DFT results

At the ωB97X-D3(BJ) level, the Ta(OH)Cl₄ + H₂O → Ta(OH)₂Cl₃ + HCl protolysis transition state in the gas phase (via the spin-singlet route) shows a d(H–Cl) of the forming bond of 1.40 angstrom and a forming-bond H-Cl Mayer BO of 0.71. According to RPBE, Ag in Fm-3m (under [111] uniaxial tensile stress) (remark: past the first instability in r2SCAN) has a true stress at 10% tensile strain of 6.93 GPa, a true stress at 12.5% tensile strain of 7.86 GPa, a true stress at 15% tensile strain of 8.49 GPa, a true stress at 17.5% tensile strain of 8.83 GPa, a true stress at 20% tensile strain of 8.94 GPa and a true stress at 22.5% tensile strain of 8.70 GPa. At the B3LYP-D4/C-PCM level, the second intermediate in the aqueous cleavage of the Si-Si bond of SiH2-SiH2 in the ring SiH2(SiH2)4 (a cluster model of amorphous silicon) by OH⁻ (3 further explicit waters, etchant at 1 mol/L, associative path; at this point: with the bond broken and a new group on the center) shows a d(Si–Si) for the bond to the leaving group of 5.419 angstrom, a Si–O distance to the incoming group of 1.656 angstrom and a bond angle between the newly attached and departing groups of 61 deg. According to HISS, gold on the zinc site (Au_Zn) in zinc blende ZnS (net spin moment: 2 μB for charge +1, 1 μB for charge 0) (remark: such values missed their lab check) has a relaxation energy in charge state +1, from the equilibrium geometry of charge state 0 of 0.28 eV, a dimensionless Huang–Rhys coupling constant S for the defect relaxing in charge state +1 from its charge 0 geometry of 12, an effective mode energy in charge state +1, one-dimensional +1/0 configuration coordinate of 19 meV, a relaxation energy in charge state 0, from the equilibrium geometry of charge state +1 of 0.31 eV, a dimensionless Huang–Rhys coupling constant S for the defect relaxing in charge state 0 from its charge +1 geometry of 12 and an effective mode energy in charge state 0, one-dimensional +1/0 configuration coordinate of 21 meV. At the PBE0-D3(BJ)/SMD//B3LYP-D4 with 12 explicit outer waters level, the aqueous half-reaction [WO2F3(H2O)]⁻ + H⁺ + e⁻ ⇌ [WOF3(OH)(H2O)]⁻ (remark: the method's mean absolute error on like measurements is 0.19 V) shows a standard redox potential (vs. SHE) of -0.42 V. According to rev-vdW-DF2, TaCl₅ adsorbed on an aluminum-terminated Al₃Ta(110) slab precovered with 4.3 iodine atoms per nm² (1.4 nm² surface supercell) (remark: a rough estimate, and no saddle; the path's top lies elsewhere) has an energy barrier for the molecule to penetrate the adlayer, relative to the gas phase of 0.21 eV. At the HISS level, a regular As-As bond with an added S atom near the Al₂O₃/As-terminated In₀.₅Ga₀.₅As(001) interface (1.2 Å beneath the top (001) surface of In₀.₅Ga₀.₅As, As-terminated, in contact with Al₂O₃, interface 1) (remark: one site in one model; one charge is only metastable; the passivant doesn't stay bonded at the defect; includes a wider rearrangement of the stack; the same calculation in HSE06 missed its lab check) shows an E(+2/+1) − EV, with EV of In₀.₅Ga₀.₅As of -0.29 eV, an E(0/-1) − EV, with EV of In₀.₅Ga₀.₅As of 1.13 eV and an E(0/-2) − EV, with EV of In₀.₅Ga₀.₅As of 0.97 eV. According to LC-ωPBE-D3(BJ)/SMD//B3LYP-D4, the reaction SiF₃-OGa(OH)₂(H₂O) + HF₂⁻ (aqueous Si–O cleavage, Ga silicate cluster model) (3 extra explicit H2O, [etchant] = 1 M, associative pathway) (remark: this method missed its lab check; the change with temperature is unreliable; the metal has fewer neighbors than in many solids, so may react far more easily than its film; the metal may hold too few waters; forms with a further bridge, which can be much lower, were left out) has a log10 of the per-bond transition state theory rate in s⁻¹ at 80 °C in 1 M etchant of 5.6. At the r2SCAN on r2SCAN+rVV10 geometries level, the reaction Hf-O + NH3 → Hf-NH2 + H-O of one molecule with one Hf-O bond in a-La₂Hf₂O₇ (local environment of one typical 2.02 Å bond: 6 O around the attacked Hf, 2 Hf and 1 La around the leaving O, whose remaining bonds make 104° and 138° with that bond) (remark: barely checked against measurements; a learned potential made the glass; other bonds change too; probably about 0.2 eV too low, to judge by coupled cluster on molecules; the search is unsure in glasses with a metal; includes the molecule's move from another atom, where it may react more easily; the attacked bond doesn't fully break) shows an activation energy Ea from the lowest-energy pre-reaction state at the bond of 1.13 eV. According to r2SCAN, a Zn atom (bonded to 4 O; 3.72 Å from the defect) at an O vacancy (charge 0; the missing O was bonded to 1 Ga and 3 Zn; nearest metals Ga at 1.6 Å, Zn at 1.7 Å, Zn at 1.8 Å, Zn at 2.7 Å and Zn at 3.0 Å) in amorphous InGaZnO_x (In/Ga/Zn molar ratio 1/3/6) (remark: not checked against measurements; a learned potential made the glass; with the core hole its sign may differ) has a Zn 1s binding energy shift in the initial-state approximation, relative to the Zn mean in the pristine film of -0.38 eV and an initial-state Zn 1s core-level shift (CLS) from the same atom's binding energy in the pristine structure of 0.01 eV. According to r2SCAN molecular dynamics, one impact of a neutral 25 eV Kr atom on a-SiO₂ bearing 4.1 Si–CH₃ groups per nm² (along the surface normal, aiming point 0.1 Å from the uppermost Si atom, trajectory missing H 1.7 Å above the top by 1.28 Å and C 0.8 Å above the top by 1.40 Å, 0 K slab) (remark: one trajectory, not a mean; a learned potential made the glass) has a maximum depth d_max of Kr below the topmost host atom (negative above it) of -0.76 angstrom, a projectile–C distance of closest approach of 2.32 angstrom, a projectile–H distance of closest approach of 2.00 angstrom, a projectile–O distance of closest approach of 2.01 angstrom and a projectile–Si distance of closest approach of 1.80 angstrom. At the r2SCAN+rVV10 level, the band of the Ga-O stretch of OH bonded to Ga (one mode per cell) at the reacting site before the step O-H* + SiH3(NiPr2) → O-SiH3* + HNiPr2 on amorphous InGaZnO₄ surface model (OH coverage = 6.9 nm⁻²) (1.2 nm² supercell) (remark: not checked against measurements; one small patch, and a learned potential made the glass) shows an IR intensity per cell from the dynamic dipole normal to the surface of 19 km/mol. According to LAK on r2SCAN geometries, a Ga atom (bonded to 4 O; 2.52 Å from the defect) at an O vacancy (charge +2; the missing O was bonded to 1 In and 2 Ga; nearest metals In at 2.0 Å, Ga at 2.3 Å, Ga at 2.5 Å, Ga at 3.5 Å and Ga at 3.7 Å) in amorphous InGaZnO_x (In/Ga/Zn molar ratio 2/3/1) (remark: such values missed their lab check; a learned potential made the glass; includes a lasting rearrangement of the glass) has a C_Q(⁷¹Ga) of 21.4 MHz. According to LAK on r2SCAN geometries, an O atom (bonded to 2 In, 1 Ga and 1 Zn; 2.73 Å from the defect) at interstitial H (charge -1; as H on metal; nearest metals Zn at 1.8 Å, In at 1.9 Å, Ga at 2.6 Å, Ga at 3.0 Å and In at 3.0 Å) in amorphous InGaZnO_x (In/Ga/Zn molar ratio 3/2/1) (remark: such values missed their lab check; a learned potential made the glass; usually not the lowest form at this charge) has a C_Q(¹⁷O) of 2.62 MHz. At the r2SCAN level, Rh_i in amorphous CaMgSi₂O₆ (defect charge +3, EF at mid-gap, mean over cells (lowest-energy site in each)) (remark: not checked against measurements; a learned potential made the glass) shows a solution energy relative to bulk Rh of 4.22 eV and a solution energy (atomic Rh reference) of -1.19 eV. At the rev-vdW-DF2 level, dissociation of adsorbed Ni(CH₂CHCH₂)₂ into adsorbed Ni(CH₂CHCH₂)(CH₂CHCH) and adsorbed H on Ni-terminated δ-Ni₂Si(100), axes ordered b < a < c, at a CH₃ precoverage of 6.7 nm⁻² (1.05 nm² surface supercell) (remark: this method missed its lab check on clean surfaces' barriers; the surface itself rearranges; the layer rearranges into a higher form than its reference, and a lower one may exist; getting through the layer probably has a higher barrier) shows a barrier height from the adsorbed reactant to the transition state of 0.88 eV and an apparent activation energy relative to the gas-phase reactant of 0.40 eV.